First-principles data

Ru<sub>2</sub>Rh<sub>3</sub>Co<sub>3</sub> (No. 156) by PET-OMat-S (machine-learned potential) => bulk modulus K 188 GPa
SnPt<sub>2</sub>S<sub>6</sub> (No. 12) by PET-OMAD-S+D3(BJ) (machine-learned potential) (remark: doubtful: it relaxed to a cell whose proportions differ from the given one's by over 8%) => bulk modulus K 52 GPa
In<sub>4</sub>GaSbAs<sub>4</sub> (No. 44) by MACE-MPA-0+D3(BJ) (machine-learned potential) => bulk modulus K 56 GPa
Cd<sub>2</sub>HgS<sub>3</sub> (No. 156) by PBEsol => bulk modulus K 61 GPa
HfTa<sub>2</sub>C<sub>3</sub> (No. 164) by PET-MAD-S 1.6 (machine-learned potential) => bulk modulus K 246 GPa
Pb<sub>2</sub>TeSe (No. 123) by rev-vdW-DF2 => bulk modulus K 45 GPa
Sn<sub>2</sub>Ge<sub>4</sub>Te<sub>3</sub>Se<sub>3</sub> (No. 8) by SevenNet-l3i5 (machine-learned potential) => bulk modulus K 31 GPa
Ti<sub>2</sub>SiGe (No. 12) by PET-OMat-S (machine-learned potential) => bulk modulus K 121 GPa
Zn<sub>4</sub>SnGeSi<sub>2</sub>N<sub>8</sub> (No. 1) by PET-OMat-S (machine-learned potential) => bulk modulus K 163 GPa
Mg<sub>6</sub>GaAl<sub>3</sub>O<sub>12</sub> (No. 8) by MACE-MPA-0 (machine-learned potential) => bulk modulus K 152 GPa
cubic calcium titanate (No. 221) by r2SCAN => bulk modulus K 195 GPa [measured: CaTiO3 (perovskite, Pnma): bulk modulus 177 GPa (adiabatic)]
Na<sub>2</sub>CuW<sub>2</sub>O<sub>8</sub> (No. 2) by SevenNet-0 (machine-learned potential) => bulk modulus K 56 GPa
MoSi<sub>4</sub>C<sub>5</sub> (No. 160) by PET-MAD-S 1.6 (machine-learned potential) => bulk modulus K 207 GPa
YTaBr<sub>7</sub>Cl (No. 1) by PET-OMat-S+D3(BJ) (machine-learned potential) => bulk modulus K 11 GPa
ZrSn<sub>3</sub>Se<sub>8</sub> (No. 164) by PET-OMat-S+D3(BJ) (machine-learned potential) => bulk modulus K 36 GPa
Ti<sub>4</sub>Co<sub>4</sub>Sb<sub>3</sub>As (No. 215) by PBEsol => bulk modulus K 161 GPa
BaFe<sub>2</sub>PAs (No. 107) by SevenNet-l3i5 (machine-learned potential) => bulk modulus K 74 GPa
Ge5Si9 (Imm2) by PBEsol => bulk modulus K 81 GPa
Hf<sub>2</sub>TiSi<sub>3</sub>C<sub>6</sub> (No. 8) by PET-MAD-S 1.6+D3(BJ) (machine-learned potential) => bulk modulus K 192 GPa
HfZrN<sub>2</sub> (No. 187) by MACE-MPA-0 (machine-learned potential) => bulk modulus K 249 GPa
In<sub>3</sub>SbAs<sub>2</sub> (No. 36) by MACE-MPA-0+D3(BJ) (machine-learned potential) => bulk modulus K 51 GPa
HfSc5FeSb2 (Amm2) by MACE-MPA-0 (machine-learned potential) => bulk modulus K 77 GPa
FeCoNi<sub>2</sub> (No. 25) by PET-OMat-S (machine-learned potential) => bulk modulus K 184 GPa
Ga2Al2As3Sb (R3m) by PET-MAD-S 1.6 (machine-learned potential) => bulk modulus K 62 GPa